First-principles data

Compound & Space group & Case & Theory & Remark & Result \\
\hline
trigonal V$_3$MoS$_5$Se$_3$ & P3m1 & with the lattice vectors of W$_3$MoS$_5$Se$_3$ & rVV10 & - & average DOS within approximately ±0.4 eV of the Fermi level 0.335 states/eV per atom; spin polarisation in the vicinity of the Fermi level -34.53 %; maximum spin magnetic moment on a single atom 0.818 μ_B \\
tetragonal Cr$_8$Al$_3$B & P422 & with the lattice vectors of W$_8$Al$_3$B & LAK & - & average DOS within approximately ±0.4 eV of the Fermi level 0.751 states/eV per atom \\
orthorhombic Pb$_5$Si$_3$ & Amm2 & - & HISS & - & average DOS within approximately ±0.4 eV of the Fermi level 0.325 states/eV per atom \\
hexagonal Ta$_3$AlC$_2$ & P6$_3$/mmc & uniaxially strained by +1.5% along [1$\bar{1}$00] & rVV10 & - & average DOS within approximately ±0.4 eV of the Fermi level 0.209 states/eV per atom \\
orthorhombic TiCo$_5$ & Cmmm & - & SOGGA11 & - & average DOS within approximately ±0.4 eV of the Fermi level 1.246 states/eV per atom; spin polarisation in the vicinity of the Fermi level -32.96 %; maximum spin magnetic moment on a single atom 1.278 μ_B \\
Ca3W2N6 & I4/mmm & -1.2% biaxial strain in the (001) plane & GGA-PBEsol & - & average DOS within approximately ±0.4 eV of the Fermi level 0.099 states/eV per atom; ΔE vs. the undeformed cell 4.293 meV per atom; mean in-plane stress σ$_∥$ (positive = tensile) -4.306 GPa \\
triclinic CuNb$_2$S$_5$O & P1 & - & HSE & - & average DOS within approximately ±0.4 eV of the Fermi level 0.189 states/eV per atom; energy relative to the composition-weighted average of CuNb$_2$O$_6$ and CuNb$_2$S$_6$ in their P$\bar{1}$ forms 35.22 meV per atom \\
orthorhombic CoNi$_3$Si$_8$ & Cmmm & - & GGA-PBEsol & - & average DOS within approximately ±0.4 eV of the Fermi level 0.201 states/eV per atom \\
cubic Sc$_3$TaO & Pm$\bar{3}$m & - & r²SCAN & - & average DOS within approximately ±0.4 eV of the Fermi level 1.119 states/eV per atom; maximum zone-centre vibrational frequency of the computational cell 411.2 cm^-1 \\
monoclinic TaNb$_2$Ru$_6$Pt$_3$ & C2/m & - & WC & - & average DOS within approximately ±0.4 eV of the Fermi level 0.742 states/eV per atom; energy relative to the composition-weighted average of NbRu$_2$Pt and TaRu$_2$Pt in their P4/mmm forms 0.010 meV per atom \\
orthorhombic TiCoSi & Pnma & - & GGA-PBEsol & - & average DOS within approximately ±0.4 eV of the Fermi level 0.767 states/eV per atom; G$_H$ 107.6 GPa; Hill Young's modulus E$_H$ 273.1 GPa; Poisson's ratio (Voigt–Reuss–Hill average) 0.269; polycrystalline longitudinal sound velocity 7.594 km/s; polycrystalline shear wave velocity 4.267 km/s \\
Sr2Ru4Si3Ge & Amm2 & - & HISS & - & average DOS within approximately ±0.4 eV of the Fermi level 0.161 states/eV per atom; energy relative to the composition-weighted average of SrRu$_2$Ge$_2$ and SrRu$_2$Si$_2$ in their I4/mmm forms -4.482 meV per atom \\
rhombohedral ZrW$_2$N$_3$ & R32 & - & SCAN & - & average DOS within approximately ±0.4 eV of the Fermi level 0.350 states/eV per atom \\
TaNb3Au & Cm & - & GGA-PBEsol & - & average DOS within approximately ±0.4 eV of the Fermi level 0.951 states/eV per atom; G$_H$ 61.47 GPa; Hill Young's modulus E$_H$ 166.7 GPa; maximum zone-centre vibrational frequency of the computational cell 225.3 cm^-1; energy relative to the composition-weighted average of Ta$_4$Au and Nb$_4$Au in their I4/m forms -0.241 meV per atom; Poisson's ratio (Voigt–Reuss–Hill average) 0.356 \\
AlInGaBSb3As & Pm & - & r²SCAN & - & average DOS within approximately ±0.4 eV of the Fermi level 0.076 states/eV per atom; maximum zone-centre vibrational frequency of the computational cell 520.8 cm^-1; energy relative to the composition-weighted average of AlInGaBAs$_4$ and AlInGaBSb$_4$ in their Pm forms 53.59 meV per atom \\
Ta2GaB & Cm & - & optB88-vdW & - & average DOS within approximately ±0.4 eV of the Fermi level 0.328 states/eV per atom \\
tetragonal YFe$_2$SiGe & I4mm & - & LDA & - & average DOS within approximately ±0.4 eV of the Fermi level 0.946 states/eV per atom \\
tetragonal V$_3$Cu$_2$ & I4/mmm & - & r²SCAN & - & average DOS within approximately ±0.4 eV of the Fermi level 0.722 states/eV per atom; maximum zone-centre vibrational frequency of the computational cell 317.5 cm^-1 \\
orthorhombic TiTaNbAl$_9$ & Fmm2 & - & GAM & - & average DOS within approximately ±0.4 eV of the Fermi level 0.270 states/eV per atom \\
monoclinic Y$_4$Hf$_3$ZrAs$_4$ & C2/m & - & HSE & - & average DOS within approximately ±0.4 eV of the Fermi level 0.708 states/eV per atom \\
monoclinic Mo$_2$WRu$_3$Ni$_6$ & C2/m & - & vdW-DF2 & - & average DOS within approximately ±0.4 eV of the Fermi level 1.025 states/eV per atom \\
tetragonal RuRhSn$_4$ & I422 & - & GGA-PBEsol & doubtful & average DOS within approximately ±0.4 eV of the Fermi level 0.470 states/eV per atom; energy relative to the composition-weighted average of RuSn$_2$ and RhSn$_2$ in their I4/mcm forms -6.666 meV per atom \\
cubic LiNi$_3$ & Pm$\bar{3}$m & - & LDA & - & average DOS within approximately ±0.4 eV of the Fermi level 1.239 states/eV per atom; maximum spin magnetic moment on a single atom 0.000 μ_B \\
monoclinic Ta$_3$NbPt & Cm & - & r2SCAN+SOC & - & average DOS within approximately ±0.4 eV of the Fermi level 0.804 states/eV per atom \\